DFT results

Task: estimate the TASK result for near-interface O vacancy in Al2SiO5/GaN(0001) (3.7 Å deep in amorphous Al2SiO5, from the N-face GaN(000-1) interface (no. 2), at a site with bonds to 1 Al and 1 Si) (remark: one site in one model; includes a wider rearrangement of the stack; not converged with the cell's size; a lower structure may be missing; the same calculation in HSE06 missed its lab check).
Answer: effective correlation energy U_eff at charge state +1 -1.05 eV

Task: estimate the DFT (r2SCAN) result for near-interfacial V_O in an amorphous La2O3/SiO2 bilayer, both layers amorphous (within a-SiO2, 5.8 Å beyond interface 2, first shell of 2 Si) (remark: one site in one model; includes a wider rearrangement of the stack; not converged with the cell's size; an unsure charge correction; the same calculation in HSE06 missed its lab check).
Answer: effective correlation energy U_eff at charge state +1 -2.74 eV

Q: What does TASK give for an Al vacancy in the near-interface region of Si3N4 on polar-face Al0.25Ga0.75N (3.2 Å from interface 1 toward the Al0.25Ga0.75N bulk, metal-polar (0001) Al0.25Ga0.75N/Si3N4 boundary, bonds to 4 N) (remark: one site in one model; a nearby site is lower; a lower state of another sort isn't counted; the defect moves or rebonds away from this site; the same calculation in HSE06 missed its lab check)?
A: The effective correlation energy U_eff at charge state -2 is 0.44 eV.

Q: What does HISS give for the oxygen vacancy near the interface between HfO2 and In-terminated InP(001) (2.1 Å into the amorphous HfO2 from interface 1, the upper cation-terminated (001) face of InP against HfO2, at a site bonded to 3 Hf) (remark: one site in one model; includes a wider rearrangement of the stack; the carrier is trapped on other atoms nearby; not converged with the cell's size; a lower structure may be missing; the same calculation in HSE06 missed its lab check)?
A: The effective correlation energy U_eff at charge state +1 is -3.98 eV.

Q: What does hybrid DFT (HSE06) give for interstitial oxygen near the 4H-SiC(11-20)/SiO2 interface (amorphous SiO2 layer, 0.6 Å away from interface 1, bonded to 2 silicon atom(s) when the charge is +2 and 2 when it is -2) (remark: one site in one model; the defect moves or rebonds away from this site; this method missed its lab check)?
A: The effective correlation energy U_eff at charge state +1 is -0.40 eV.

Task: estimate the hybrid DFT (HSE06) result for a vacant Ge site near the boundary between GeO2 and a Ge(001) substrate (2.1 Å into Ge from interface 1, 4-fold Ge-coordinated site) (remark: one site in one model; the defect moves or rebonds away from this site; includes a wider rearrangement of the stack; not converged with the cell's size; this method missed its lab check).
Answer: effective correlation energy U_eff at charge state -1 0.19 eV and effective correlation energy U_eff at charge state -2 1.15 eV

Task: estimate the DFT (r2SCAN) result for nitrogen substituting for oxygen near the interface of amorphous HfO2 on amorphous InGaZn4O7 (within a-HfO2, 1.7 Å beyond interface 2, first shell of 3 Hf) (remark: one site in one model; includes a wider rearrangement of the stack; not converged with the cell's size; the same calculation in HSE06 missed its lab check).
Answer: effective correlation energy U_eff at charge state +4 0.67 eV

Q: What does HISS give for interstitial O in a non-crystalline In-Ga-Zn mixed oxide (In:Ga:Zn = 3:1:1 by moles of metal) (site hosting a peroxo group at defect charge 0, one O having In neighbors at 2.23 and 2.26 Å, its partner In at 2.08 Å and Ga at 2.14 Å) (remark: a learned potential made the glass; not checked against measurements, and a related check on crystals missed; a single hole may be bound too weakly; one site in one model; includes a lasting rearrangement of the glass)?
A: The effective U of the defect is -1.31 eV.